compound; symmetry; method; effective mass of electrons [mₑ]
CeCu2P2; No. 164; DFT (r2SCAN); 6.00
BeNaSb; No. 194; DFT (r2SCAN); 0.51
Ag3Ga3Se8Si; No. 81; r2SCAN+rVV10; 0.17
Tl3BiSc2Se6; C2/m; r2SCAN+rVV10; 0.29